First-principles data

ωB97M-V//ωB97X-D3(BJ) predicts that the gas-phase ligand exchange Ni(Me-amd)2 + AlH3 → NiH(Me-amd) + AlH2(Me-amd) (Me-amd: N,N'-dimethylacetamidinate) (remark: not checked against measurements; spin-contaminated) has a TS enthalpy at 298 K relative to separated reactants (singlet pathway, step 1 of 2) of -136.6 kJ/mol.

DFT-r2SCAN predicts that an O atom (bonded to 3 In and 1 Ga; 3.04 Å from the defect) at an O vacancy (charge +2; the missing O was bonded to 3 In; nearest metals In at 2.1 Å, In at 2.3 Å, In at 2.4 Å, In at 3.0 Å and In at 3.2 Å) in amorphous In-Ga-Zn oxide (In:Ga:Zn = 5:1:6) (remark: such values missed their lab check; a learned potential made the glass) has a ¹⁷O quadrupole coupling C_Q (eQV_zz/h) of -1.98 MHz and a quadrupolar asymmetry parameter ηQ of 0.66.

transition-state theory on r²SCAN+rVV10 predicts that Sn/Ir(111) (single adatom, B step, triangular microfacet) (remark: this method missed its lab check on barriers; the program warned about an electronic state) has a periphery-diffusion hopping rate per path along the foot of the step at 25 °C of 23000 s⁻¹, a periphery-diffusion hopping rate per path along the foot of the step at 100 °C of 870000 s⁻¹, a periphery-diffusion hopping rate per path along the foot of the step at 250 °C of 5.4e+07 s⁻¹ and a periphery-diffusion hopping rate per path along the foot of the step at 400 °C of 5.3e+08 s⁻¹.

rev-vdW-DF2 gives the band of the symmetric Zn-C stretch of CH3 bonded to two Zn (one mode per cell) at the reacting site after the step AlMe2* → AlMe* + Me* (earlier: AlMe3 monomer dissociates at its bond to Me) on bare amorphous-InGaZnO4 surface (lateral cell size 1.2 nm²) (remark: one small patch, and a learned potential made the glass; the product may have lower forms) an average length of the stretching bonds of 2.073 Å.

r²SCAN with semicore states gives a Zn atom (bonded to 4 O at 1.88 to 2.01 Å) in amorphous In-Ga-Zn-O (In:Ga:Zn = 2:1:2) (pristine structure from quench run 6) (remark: such values missed their lab check; a learned potential made the glass) a ⁶⁷Zn C_Q of -18.7 MHz.

r²SCAN with HSE06 band edges predicts that tin on the zinc site in MgZnO2 in Pmc21 (atomically ordered alloy) (remark: the host's gap may be too narrow) has a (+1/0) level relative to the valence band maximum of 3.13 eV and a (+1/0) level's depth below the conduction band minimum of 0.74 eV.

DD-PBE0 on HSE06 geometries predicts that palladium on the zinc site in zincite (zinc oxide) (charge +2, spin 1, about C3v symmetry, nucleus: Zn with 4 O at 1.92 to 2.06 Å, 3.02 Å from the atom with the most spin, mean of 3 alike) has a ⁶⁷Zn electric quadrupole coupling e²qQ/h of 29.9 MHz and a Voronoi spin population of the atom of -0.001 electrons.

ωB97M-V/SMD//B3LYP-D4 with 12 explicit outer waters gives [Hf(C4H2O4)(OH)2(H2O)5] (solvent: water) (dodecahedral, singlet, ligand bound by 1 carboxyl O; ligand, in any protonation state: maleate) a total outer-water charge (IAO) of -0.08 e.